ZnO, V$_\text{Zn}$, charge -1, spin 1/2, about Cs symmetry, nucleus: Zn with 4 O at 1.94 to 2.00 Å, 2.0 Å from the atom with the most spin, mean of 2 alike
functional: r2SCAN on HSE06 geometries
⁶⁷Zn quadrupolar coupling constant C$_Q$: 13.4 MHz
net unpaired spin inside the atomic Voronoi polyhedron: 0.009 electrons